Calculated properties

Within LAK, O6 Pb1 Sr2 Ti1 (space group #225) is found to have a volume per atom of 13.8 Å³ per atom.

Within PBE+D3(BJ), In3GaSe2S2 (space group P3m1) is found to have a m$_{h}$* (harmonic average over directions) of 0.225 mₑ.

hexagonal K$_{3}$Bi (space group #194) was studied in PET-OMAD-S+D3(BJ) (machine-learned potential), where its bulk modulus B$_{0}$ equals 13 GPa.

Co1 Ge2 Ni3 Si2 (space group #6) (-0.75% biaxial strain in the (001) plane) was studied in PBE, where its volume per atom equals 12.7 Å³ per atom.

Ca4 Fe6 O13 (space group #42) was studied in PBE+U, where its magnetic moment equals 0.00 μB/atom.

Within PBE+U, Co1 Mn1 O5 Sr2 (space group #46) is found to have a maximum atom-resolved spin moment of 3.840 μB.

Bi3Sb (space group Cm) (+2.25% uniaxial strain along [100]) was studied in PBE, where its maximum first-shell Sb–neighbour separation r$_{max}$ equals 3.036 angstrom.

ordered Ge$_{0.75}$Si$_{0.25}$ (space group #186) (+1.5% shear strain between [0001] and [1-100]) was studied in PBEsol, where its strain-induced change in total energy equals 0.658 meV atom⁻¹ and its shearing stress equals 0.648 GPa.